Simulation summary

Q: What does r²SCAN+rVV10//rev-vdW-DF2 give for the H-transfer step from adsorbed CHCOH to the Cu(111) surface, CHCOH* → CHCO* + H* (remark: not checked against measurements)?
A: The reaction energy (each species adsorbed separately) is -0.16 eV.

Q: What does r²SCAN+rVV10 give for the reaction Mo(cht)(CO)3 → Mo(cht)(CO)2* + CO* (Mo(cht)(CO)3 = tricarbonyl(cycloheptatriene)molybdenum) on bare Mo(110) (1.12 nm² cell) (remark: not checked against measurements)?
A: The reaction energy (from the separated reactants to the adsorbed products, with the surface annealed) is -6.26 eV.

Q: What does rev-vdW-DF2//r²SCAN+rVV10 give for the etch step *NbF + *F → NbF2(g) (the Nb is an adatom, and takes F from the terrace) on Nb(110) with 3.3 F/nm² on the terrace (periodic surface cell, 1.23 nm² in area) (remark: not checked against measurements; the open-shell product is less sure)?
A: The reaction energy (to the separated products) is 4.09 eV, the desorption energy of the gaseous product is 3.56 eV and the desorption energy of the gaseous product (from its lowest adsorbed form found) is 4.47 eV.

Q: What does r²SCAN+rVV10//rev-vdW-DF2 give for the surface reaction CH<sub>3</sub>C(O)CC(CH)O(ads) + O(ads) → CH<sub>2</sub>C(O)CC(CH)O(ads) + OH(ads) on Ir(211) (remark: not checked against measurements)?
A: The reaction energy (each species adsorbed separately) is -0.17 eV.

Q: What does optB88-vdW//rev-vdW-DF2 give for the reaction AlH(N(CH3)2)* → AlH* + N(CH3)2* on Al-terminated RuAl(100) (remark: this method puts whole depositions too far uphill)?
A: The reaction energy (each species adsorbed separately) is 0.69 eV.

Q: What does r²SCAN+rVV10//rev-vdW-DF2 give for MoO₂(HBr)(NH)Br* dissociation to MoO₂(NH)Br* + HBr* on β-Mo₂N(001) (Mo/N termination) (remark: this method puts whole depositions too far uphill; the program warned about an electronic state)?
A: The reaction energy (each species adsorbed separately) is -0.30 eV.

Q: What does r²SCAN+rVV10//rev-vdW-DF2 give for splitting of chemisorbed PH<sub>3</sub> into adsorbed PH<sub>2</sub> and a hydrogen adatom on Si-terminated CoSi<sub>2</sub>(111) (remark: not checked against measurements)?
A: The reaction energy (each species adsorbed separately) is -0.26 eV.

Task: estimate the r²SCAN+rVV10//rev-vdW-DF2 result for the reaction SiCl* → Cl* + Si* on Si-terminated MnP-type RhSi(011) (axes b < a < c) (remark: not checked against measurements).
Answer: reaction energy (each species adsorbed separately) -0.35 eV

Q: What does rev-vdW-DF2 give for the elementary step AlH(CH<sub>3</sub>)<sub>2</sub>* → AlH(CH<sub>3</sub>)* + CH<sub>3</sub>* over the Al/Sc termination of Al<sub>3</sub>Sc(111) after deposition of 16.4 Al atoms per nm² (slab area 1.16 × 10⁻¹⁴ cm² per cell) (remark: this method puts whole depositions too far uphill; the surface itself rearranges; the layer rearranges into a lower form than its reference; an adsorbed state may be short-lived)?
A: The reaction energy (each species adsorbed separately) is -0.23 eV.

Task: estimate the r²SCAN on r²SCAN+rVV10 geometries result for the reaction Si-H + H2S → Si-SH + H2 of one molecule with one Si-H bond in a-SiN:H ([H] = 20 at.%, cell composition Si<sub>44</sub>N<sub>62</sub>H<sub>26</sub>) (minimum encountered when sampling such bonds) (remark: the same calculation in r2SCAN+rVV10 missed its lab check on reaction energies; the glass is a bond-switching model).
Answer: reaction energy (from the free gas and the empty glass, with the by-product removed to the gas, negative if favourable) -0.69 eV

Task: estimate the rev-vdW-DF2 result for the reaction NbH2Cp2* → NbH2(Cp)* + (Cp)* on Si-terminated NbSi2(10-12) (remark: this method puts whole depositions too far uphill; the surface itself rearranges).
Answer: reaction energy (each species adsorbed separately) -0.92 eV

Task: estimate the r²SCAN+rVV10//rev-vdW-DF2 result for the elementary step CH<sub>2</sub>N(C)CH<sub>2</sub>* → CH<sub>2</sub>NC* + CH<sub>2</sub>* on Ni-terminated δ-phase Ni<sub>2</sub>Si(100) (b < a < c setting) (remark: not checked against measurements).
Answer: reaction energy (each species adsorbed separately) -0.29 eV

Q: What does r²SCAN+rVV10 give for the reaction O-H* + MoOF4 → O-MoOF3* + HF on amorphous MoO3 with 4.1 OH per nm² (a model of molybdenum's native oxide) (1.46 nm² cell) (remark: not checked against measurements; one patch of a glass that a learned potential made; other bonds change too; the product isn't quite the equation's)?
A: The reaction energy (from the separated reactants to the separated products) is 0.19 eV.

Q: What does RPBE//rev-vdW-DF2 give for HF* dissociation to F* and H* on the Si-terminated (112) surface of tetragonal MoSi<sub>2</sub> (remark: not checked against measurements)?
A: The reaction energy (each species adsorbed separately) is -1.92 eV.

Q: What does optB88-vdW//rev-vdW-DF2 give for Al(N(CH<sub>3</sub>)<sub>2</sub>)Br* → Al(N(CH<sub>3</sub>)<sub>2</sub>)* + Br* on Al-terminated Al<sub>3</sub>Ti(110) (remark: this method puts whole depositions too far uphill)?
A: The reaction energy (each species adsorbed separately) is 0.87 eV.

Q: What does r²SCAN on r²SCAN+rVV10 geometries give for the reaction Si-N + H2O → Si-OH + H-N of one molecule with one Si-N bond in amorphous Si4O5N2 (lowest found in a search over such bonds) (remark: the same calculation in r2SCAN+rVV10 missed its lab check on reaction energies; a learned potential made the glass)?
A: The reaction energy (from the free gas and the empty glass, negative if favourable) is -2.39 eV.

Q: What does r²SCAN+rVV10//rev-vdW-DF2 give for the loss of one N(CH<sub>3</sub>)<sub>2</sub> ligand from Al(N(CH<sub>3</sub>)<sub>2</sub>)3F* to form Al(N(CH<sub>3</sub>)<sub>2</sub>)2F* + N(CH<sub>3</sub>)<sub>2</sub>* on the aluminum/iridium-terminated IrAl(110) facet (remark: this method puts whole depositions too far uphill)?
A: The reaction energy (each species adsorbed separately) is -0.51 eV.

Q: What does r²SCAN+rVV10//rev-vdW-DF2 give for the reaction Si2H6* + Br* → SiH3SiH2* + HBr* on Si-terminated C49-TiSi2(021) (axes a < c < b) (remark: not checked against measurements)?
A: The reaction energy (each species adsorbed separately) is 0.57 eV.

Task: estimate the r²SCAN+rVV10 result for the reaction SiH2* → SiH* + H* (decomposition of an adsorbed fragment; the group's H moves to a surface Si atom that is two bonds from its site) bridging the two atoms of one dimer (Si and Ge) on Si(001)-(2×1) with no spectator adsorbates around the reaction site (slab model with a 2.36 nm² lateral cell) (remark: not checked against measurements; the path was followed in a higher electronic state).
Answer: reaction energy 0.02 eV

Task: estimate the rev-vdW-DF2 result for splitting of chemisorbed Al(CH<sub>3</sub>)BrCl into adsorbed Al(CH<sub>3</sub>)Br and a chlorine adatom on Al-terminated Al<sub>3</sub>Ta(110) (remark: this method puts whole depositions too far uphill).
Answer: reaction energy (each species adsorbed separately) 0.46 eV

Task: estimate the optB88-vdW//r²SCAN+rVV10 result for the reaction aniline → NHPh* + H* (by N-H scission, opening one of the surface's Si-N bonds) on F/NH-terminated amorphous Si<sub>3</sub>N<sub>4</sub> (4.3 F nm⁻², 4.3 NH nm⁻²) (1.16 nm² of surface per supercell) (remark: not checked against measurements; its edge-sharing tetrahedra may be unusually reactive; one patch of a glass that a learned potential made; the slab has a lower form).
Answer: reaction energy (from the separated reactants to the adsorbed products) -1.28 eV

Q: What does optB88-vdW//rev-vdW-DF2 give for the reaction Ru(Cp)* → Ru(cyclo[CCHCHCHCH])* + H* on Ru(0001) precovered with 3.9 CN per nm² (slab area 1.02 × 10⁻¹⁴ cm² per cell) (remark: this method puts whole depositions too far uphill)?
A: The reaction energy (each species adsorbed separately) is 0.28 eV.

Task: estimate the optB88-vdW//rev-vdW-DF2 result for the F-transfer step from adsorbed SiF<sub>3</sub>CH<sub>3</sub> to the W(110) surface, SiF<sub>3</sub>CH<sub>3</sub>* → SiF<sub>2</sub>CH<sub>3</sub>* + F* (remark: not checked against measurements).
Answer: reaction energy (each species adsorbed separately) -0.55 eV

Task: estimate the r²SCAN+rVV10 result for the reaction MoOCl4 → MoOCl3* + Cl* at a full inhibitor layer of acetylacetone (enol) (bound by Hacac → C5H7O2* + ½ H2; 3.4 per nm²), less one molecule per cell, on pristine TiN(100) (1.78 nm² of surface per supercell) (remark: not checked against measurements; its electronic state is in doubt).
Answer: reaction energy (from the separated reactants to the adsorbed products) -3.37 eV

Task: estimate the RPBE//rev-vdW-DF2 result for the Co(CH<sub>2</sub>CHCH<sub>2</sub>)(CO)* fragmentation step giving Co(CO)* + CH<sub>2</sub>CHCH<sub>2</sub>* on a CoAl(110) slab with an Al/Co mixed termination (remark: this method puts whole depositions too far uphill).
Answer: reaction energy (each species adsorbed separately) -0.22 eV

Q: What does optB88-vdW//rev-vdW-DF2 give for the elementary step c-(CCCHCHCH)* → CHCHCHCC* on the silicon-terminated PtSi(011) surface (cell with b < a < c) (remark: not checked against measurements; the surface itself rearranges)?
A: The reaction energy (each species adsorbed separately) is 0.79 eV.

Q: What does ωB97M-V//r²SCAN+rVV10 give for the etch step (*Si)2(*SiF)SiF + F2(g) → (*Si)2SiF2 + *SiF2 (F2 breaking the Si-Si dimer bond) on Si(100)-(2×1), with one F on each dimer atom (1.18 nm² cell) (remark: not checked against measurements)?
A: The reaction energy (from the separated reactants to the product) is -8.64 eV.

Task: estimate the ωB97M-V//r²SCAN+rVV10 result for the reaction O-H* + Hf(MeCp)2Me2 → O-Hf(MeCp)2Me* + CH4 (Hf(MeCp)2Me2 = dimethylbis(methylcyclopentadienyl)hafnium) at a full inhibitor layer of (dimethylamino)trimethylsilane (bound by SiMe3(NMe2) + H* → SiC3H9* + C2H7N; 2.5 per nm²) on a-HfO<sub>2</sub> (6.7 OH/nm²) (1.19 nm² of surface per supercell) (remark: not checked against measurements; a surface atom is drawn up, over an unknown barrier; one patch of a glass that a learned potential made).
Answer: reaction energy (from the separated reactants to the adsorbed products) -1.10 eV and reaction energy (from the separated reactants to the separated products) -0.85 eV

Q: What does r²SCAN+rVV10//rev-vdW-DF2 give for the reaction TaCp2* → Ta(cyclo[CCHCHCHCH])(Cp)* + H* on Si-terminated TaSi2(10-12) (remark: this method puts whole depositions too far uphill)?
A: The reaction energy (each species adsorbed separately) is -1.13 eV.

Task: estimate the optB88-vdW//rev-vdW-DF2 result for CH<sub>3</sub>NCH(ads) → CH<sub>3</sub>N(ads) + CH(ads) on HfSi(210) (Si termination, cell axes b < c < a) (remark: not checked against measurements).
Answer: reaction energy (each species adsorbed separately) -0.97 eV

Task: estimate the RPBE//rev-vdW-DF2 result for CH<sub>2</sub>CC* -> CHCC* + H* on IrSi(011) with Si termination, in the b < a < c setting (remark: not checked against measurements).
Answer: reaction energy (each species adsorbed separately) 0.83 eV

Q: What does RPBE//rev-vdW-DF2 give for the reaction Ru(OH)* + H* → Ru* + H2O* on Ru/Si-terminated CsCl-type RuSi(110) (remark: this method puts whole depositions too far uphill)?
A: The reaction energy (each species adsorbed separately) is 0.55 eV.